Computed values

RbAuI₂Br₂ (P2₁/c, No. 14); r²SCAN+rVV10; principal EFG component V_zz at the Au site: 8.43 ×10²¹ V/m²; Au-site field-gradient asymmetry parameter: 0.35
LaIrBN (P4/nmm); DFT-r2SCAN; absolute value of the nuclear quadrupole coupling constant of iridium: 1085 MHz; highest Ir NQR frequency: 542 MHz; principal EFG component V_zz at the B site: -1.17 ×10²¹ V/m²; absolute value of the nuclear quadrupole coupling constant of boron: 1.15 MHz; highest B NQR frequency: 0.576 MHz
IrBrCl3 (Cc), 193Ir Mössbauer spectrum; r²SCAN+rVV10; iridium quadrupole splitting Δ: -2.10 mm/s; principal EFG component V_zz at the Ir site: -13.4 ×10²¹ V/m²; Ir-site field-gradient asymmetry parameter: 0.31
CdTlSb (Pnma, No. 62); r²SCAN+rVV10; principal EFG component V_zz at the Sb site: -2.30 ×10²¹ V/m²; Sb-site field-gradient asymmetry parameter: 0.13
Sr3PBr3 (I4132), at 300 K; r²SCAN+rVV10; frequency ω at which the normalized cumulative κ_L of 100 nm grains reaches 50%: 43 cm^-1; frequency ω at which the normalized cumulative κ_L of 100 nm grains reaches 90%: 101 cm^-1
MnZn₃ (P6₃/mmc, No. 194); r²SCAN + spin-orbit coupling; orbital magnetic moment of manganese with spins along c: 0.011 Bohr magnetons; Mn orbital magnetic moment (spin quantization axis along [120]): 0.009 Bohr magnetons
Ba5Sb3 (P63/mcm); r²SCAN+rVV10; energy separation to the next valence band of the same spin: 0.08 eV
Y₃NiAu (C2/m, No. 12), recoil-free γ-ray resonance absorption by gold-197; DFT-r2SCAN; gold quadrupole splitting Δ: -1.10 mm/s; principal EFG component V_zz at the Au site: -9.89 ×10²¹ V/m²; Au-site field-gradient asymmetry parameter: 0.53
Ca₁₂AuZn₆ (Im-3, No. 204); DFT-r2SCAN; degree of transport spin polarisation: -24 %
SrIrCu₂ (R3m, No. 160), recoil-free γ-ray resonance absorption by iridium-193; DFT-r2SCAN; iridium quadrupole splitting Δ: 3.24 mm/s; principal EFG component V_zz at the Ir site: 21.0 ×10²¹ V/m²; Ir-site field-gradient asymmetry parameter: 0.00
C14 Laves phase TiFe₂; r²SCAN + spin-orbit coupling; orbital magnetic moment of titanium with spins along c: -0.016 Bohr magnetons; m_orb(Ti) for M ∥ a: -0.017 Bohr magnetons
amorphous Al₀.₇Zn₀.₃O₁.₃₅ on 4H-SiC; r²SCAN with hybrid band edges (remark: a learned potential made the glass; this method failed a lab check: barrier for electrons); conduction band offset (insulator minus the semiconductor): -0.015 eV